Computed values

fluorinated wurtzite ZnO (10-10) surface with an F coverage of 11.9 nm⁻², ligand transfer F* + TaCl5 → Cl* + TaFCl4, which hands Cl to a top Zn atom (originally bonded to 4 F and 1 O), 1.34 nm² surface cell; r2SCAN+rVV10 (remark: the surface is metastable, as it has a lower form); ZPE correction to the activation energy from the adsorbed state -0.01 eV; zero-point correction to the apparent activation barrier, measured from the separated reactants 0.02 eV; ZPE correction to E<sub>ads</sub> before reaction 0.03 eV; zero-point contribution to the reaction energy with reactants and products both at infinite separation 0.00 eV
bare anatase TiO2(101), C atom (in C3H7O; bonded to 3 H and C; one of 2 alike) of the adsorbed product of the step Ti(OiPr)4 → Ti(OiPr)3* + OiPr*, coverage 0.86 per nm²; HSE06 ΔSCF on r2SCAN+rVV10 geometries (remark: its lab check passed, but had no case like this; the product may have lower forms); C 1s binding energy (referenced to the vacuum level of the adsorbate-free surface, calibrated to one measured line) 290.22 eV
Sr/Nb-codoped ZrO<sub>2</sub> in the antipolar Pbca phase, 6.25 cation% Sr and 12.5 cation% Nb, no applied stress, one SQS realization with cell contents Zr<sub>26</sub>Nb<sub>4</sub>Sr<sub>2</sub>O<sub>64</sub>; PBEsol (remark: not checked against measurements); shortest edge length of the pseudo-cubic unit cell 5.034 Å; middle pseudocubic lattice parameter 5.088 Å; long-axis lattice parameter of the pseudocubic cell 5.260 Å
Sc adsorbed on free-standing single-layer 2H-MoTe<sub>2</sub>; HSE06 (remark: the same atoms are lower as another defect; such sites, shapes and spins missed their lab check); vertical distance of Sc above the outermost atomic plane, charge -1 1.89 Å; net atomic charge of Sc from Bader analysis, charge state -1 0.89 e
zirconium trialuminide (space group I4/mmm, #139), freestanding 0.71 nm (110) film, D0₂₃ structure, symmetric 5-layer slab ending in Al layers on each face; PBEsol on rescaled r2SCAN geometries (remark: not checked against measurements); energy per atom relative to the bulk crystal at 0 K (excess atoms referenced to Al metal) 0.432 eV per atom; excess energy normalised by nominal surface area (T = 0 K, extra atoms referred to aluminum metal) 1.43 J m⁻²
SiCl<sub>2</sub>F<sub>2</sub>* → SiClF<sub>2</sub>* + Cl* on the Si-terminated Mo<sub>5</sub>Si<sub>3</sub>(110) surface; RPBE//rev-vdW-DF2; E<sub>a</sub>,app (from the gas-phase reactant) 0.96 eV
pyridine adsorbed on Ge(100)-(2×1), with one SH and one H on each dimer, and every SH on the same side of the row, 0.78 intact molecules per nm²; ωB97M-V//r2SCAN+rVV10 (remark: not checked against measurements; at best metastable, as a reacted form is lower in r2SCAN+rVV10); E<sub>ad</sub> (negative values indicate attraction to the surface) -0.52 eV
non-crystalline Ga-Zn oxide of metal composition Ga:Zn = 5:1, Zn atom (bonded to 4 O; 3.19 Å from the defect) at an O vacancy (charge +2; the missing O was bonded to 3 Ga; nearest metals Ga at 2.0 Å, Ga at 2.1 Å, Ga at 2.7 Å, Ga at 2.7 Å and Zn at 3.2 Å); HSE06 on r2SCAN geometries (remark: such values missed their lab check; a learned potential made the glass); ⁶⁷Zn quadrupole coupling constant (C_Q) -28.1 MHz
amorphous HfO2, reaction Hf-O + H2S → Hf-SH + H-O of one molecule with one Hf-O bond, at one 2.01 Å bond picked as typical, with the attacked Hf bonded to 5 O, and the leaving O to 3 Hf at angles of 104° and 137° to the bond, in the product; r2SCAN+rVV10 (remark: a learned potential made the glass; other bonds change too; the attacked bond doesn't fully break); Hf–O distance (attacked atom to leaving atom) 2.10 Å; internuclear distance r between the attacked hafnium and the sulfur of the attacking molecule 2.40 Å; internuclear distance r from the transferred H to the S of the attacking molecule 4.00 Å; distance between the leaving-group oxygen and the transferring hydrogen 0.98 Å
GaF<sub>3</sub>(01-12) at its fivefold site, reaction GaBr* + F* + HBr(g) → GaBr2* + HF(g) at a top Ga atom (originally bonded to 5 F), 2.01 nm² surface cell; ωB97M-V//r2SCAN+rVV10 (remark: not checked against measurements; a state may be metastable); reaction energy of ligand uptake 0.17 eV
gas-phase protolysis Pt(MeCp)(CH3)3 + CH3SH → Pt(CH3S)(MeCp)(CH3)2 + CH4; ωB97X-D3(BJ); ΔS of reaction at 1 bar and 298 K -43.0 J/(mol K); vibrational zero-point term in Δ<sub>r</sub>H 5.0 kJ/mol
clean niobium (110) surface, ordered monolayer of the thiol C10H5F17S (R-SH → RS* + ½ H2, R = 1H,1H,2H,2H-perfluorodecyl), packing density 3.72 molecules/nm², 2 per supercell; rev-vdW-DF2 (remark: this kind of calculation missed its lab check; such tilts were far too large); average cant angle of the tails, measured from the surface normal 28.5 °
mixed OH- and H-terminated Si(100)-(2×1), one of each on every dimer, OH all on one side of the dimer row, reaction O-H* + O-Si(SiCl3)Cl2* → (O)2Si(SiCl3)Cl* + HCl (later ligand exchange; following O-H* + Si2Cl6 → O-Si(SiCl3)Cl2* + HCl; the grafted Si is bonded to one O of the surface; SiCl3 = trichlorosilyl), 1.18 nm² surface cell; ωB97M-V//r2SCAN+rVV10 with a CCSD(T) cluster correction (remark: r2SCAN+rVV10 missed its lab check on barriers; may be largely strain); E<sub>a</sub>,fwd, largest local-minimum-to-saddle rise 1.14 eV; reverse barrier (largest rise from a minimum to a saddle) 0.49 eV
bare TiN(100), ordered monolayer of the phosphonic acid C11H25O4P (R-PO(OH)2 → RPO3H* + ½ H2, R = 11-hydroxyundecyl), 3.2 molecules per nm², 2 per cell; rev-vdW-DF2 (remark: this kind of calculation missed its lab check; such changes were mostly too negative); ΔWF upon coating 0.95 eV
reaction Pt(CH3)3(Cp)* → Pt(cyclo[CCHCHCHCH])(CH3)3* + H* on Si-terminated PtSi(011) (axes b < a < c) precovered with 3.8 N(CH3)2 per nm², surface cell area 1.58 nm²; harmonic transition-state theory on r2SCAN+rVV10//rev-vdW-DF2 (remark: the same calculation in rev-vdW-DF2 missed its lab check on clean surfaces' barriers; may be too fast, as any rise to the separated fragments isn't counted); base-10 logarithm of the forward reaction rate constant in s⁻¹ at 200 °C 4.5; base-10 logarithm of the forward reaction rate constant in s⁻¹ at 300 °C 5.8; base-10 logarithm of the forward reaction rate constant in s⁻¹ at 400 °C 6.7; log10 of the reactive uptake coefficient at 300 °C, excluding site blocking by the layer -7.6
non-crystalline In-Zn oxide of metal composition In:Zn = 2:1, In atom (bonded to 6 O; to 5 O without the defect; 2.86 Å from the defect) at an O vacancy holding two H (charge +2; as one H on metal and a hydroxyl; the missing O was bonded to 4 In; nearest metals In at 1.9 Å, In at 2.4 Å, In at 2.5 Å, In at 2.9 Å and Zn at 3.5 Å); LAK on r2SCAN geometries (remark: such values missed their lab check, which had only other elements; a learned potential made the glass); C_Q (e²qQ/h) of ¹¹⁵In 375 MHz